First-principles data

crystal  space group  theory  volume [Å³ per atom]
PtSc3Si2Y3  P-62m  vdW-DF3-opt2  22.2
AlAsB3Sb3  R3m  HSEsol  18.9
As4OsRu  P2/m  LDA  16.4
H3PdRb  P63/mmc  HSE  16.5
AsP3Se2Te2Zr4  P1  HSE  20.4
Ga5InP6  R3  GGA-PBEsol  20.9
FHMg  I212121  GGA-PBEsol  25.3
Al5P2As2Sb  R3m  PET-OMat-S (machine-learned potential)  23.6
Ni2PtAg3Bi6  R-3  r²SCAN+SOC  23.3
AlGa3Sb4  Amm2  LDA  27.9
Rb2TeS2  Cmc21  LDA  29.2
Al5P4Sb  I-4  TPSS  22.2